We ran r²SCAN on TaNbB4 (Immm) (wavelength: 633, thickness: 10) and found that its metric chroma (C*) is 3, its fraction of incident solar radiation absorbed by a flat surface is 23 %, its visible light transmittance of a 10 nm thick film is 22 % and its width of the photon-energy interval showing hyperbolic behaviour is 0.00 eV.
When Cu3Au-type Pt3Ge is calculated with PBEsol, the density ρ is 18.21 g/cm3 and the density of states at the Fermi energy is 0.37 per eV per atom.
We ran r²SCAN+rVV10 on Cs4Zr3Se14 (#15) and found that its pressure derivative of the average refractive index (dn/dP) is 83.04 10⁻³ per GPa, its max. AOFM for longitudinal acoustic waves is 233.39 10⁻¹⁵ s³/kg and its maximum Brillouin figure of merit n⁷p²/(ρv) is 2172.8 10⁻⁹ m² s/kg.
When O3-NaTiS2 (R-3m) is calculated with r²SCAN, from the optical spectrum, the free-carrier plasma frequency ωp is 1.64 eV.
When LaHgBi2 (#129) is calculated with r²SCAN, the net spin moment is 0.00 Bohr magnetons per atom.
We ran HSE06 on ScSbO4 (#109) and found that its calculated direct band gap is 3.13 eV, its density ρ is 5.42 g/cm3 and its decomposition energy (negative if stable) is 24 meV atom⁻¹.
We ran anisotropic Eliashberg theory in r²SCAN on cubic Laves phase CaPt2 and found that its r2SCAN superconducting critical temperature from the anisotropic Eliashberg equations is 0.8 K.
We ran HSE06 on spinel Lu2MgSe4 and found that its calculated bandgap is 2.27 eV.
When Sc2IrAu (#225) is calculated with r²SCAN, the net spin moment is 0.00 Bohr magnetons per atom.
We ran r²SCAN on Ca2La3Ge3 (#193) and found that its V/N is 29.4 Å3/atom.
When AgMgScCl6 (#149) is calculated with r²SCAN+rVV10, the V/N is 23.6 Å3/atom.
When NaTaO3 (sodium metatantalate) (#148) is calculated with r²SCAN, the high-frequency dielectric constant is 3.50, the frequency of the lowest Γ-point optical mode is 117 1/cm, the highest phonon frequency at Γ with the non-analytical term correction is 807 1/cm, the lowest IR-active phonon frequency is 169 1/cm and the Δn(0) is 1.36.
We ran r²SCAN+rVV10 on CsAgTiSe3 (Cmcm) (remark: the magnetic order is undecided) and found that its largest local moment is 0.05 Bohr magnetons, its μ0M is 0.00 T, its magnitude of the spin polarisation of the Fermi-level density of states is 49 % and its energy change from FM to the most stable non-FM ordering is 1 meV per magnetic atom.
When Ba3SrIr2 (#164) is calculated with r²SCAN, the calculated bandgap is 0.00 eV.
When BeB2O4 (R-3) is calculated with HSE06, the calculated bandgap is 9.61 eV.
When Be(OH)F (Pna21) (gap: G0W0, wavelength: 157, thickness: 500) is calculated with G0W0@r²SCAN, the calculated G₀W₀ quasiparticle gap to which the spectrum is aligned is 11.39 eV.
We ran r²SCAN on Be3SiAs2Se2 (#115) and found that its density ρ is 4.16 g/cm3 and its crystal binding energy relative to isolated atoms is 3.96 eV/atom.
When ScTiPt2 (#225) (compare: mixture) is calculated with LDA, the volume in the local-density approximation is 15.93 Å3/atom and the LDA formation energy is -0.980 eV/atom.
We ran r²SCAN, from the optical spectrum on Mg2CdZn3 (#194) and found that its free-carrier plasma frequency ωp is 5.51 eV.
We ran HSE06 on HT-copper cyanide (#160) and found that its calculated bandgap is 3.83 eV.
We ran HSE06 on CaGa2N2 (#194) and found that its net spin moment is 0.00 Bohr magnetons per atom.
We ran HSE06 on YBrF2 (#166) and found that its calculated bandgap is 6.19 eV.
When K4CdP2 (#166) is calculated with r²SCAN, of the electrons alone, at long wavelengths, the refractive index anisotropy (Δn) is 0.388 and the refractive index n is 2.112.
We ran r²SCAN+rVV10 on Cu3In3Te4I4 (#81) and found that its maximum eigenvalue of the hole effective-mass tensor is 2.33 m₀, its energy separation between the highest and second-highest valence bands at the VBM k-point is 0.00 eV, its smallest vertical gap to the next band up among states near the conduction band edge is 0.40 eV, its smallest energy separation to the next band among states near the valence band maximum is 0.00 eV and its mean in-plane effective mass of electrons me* is 0.15 m₀.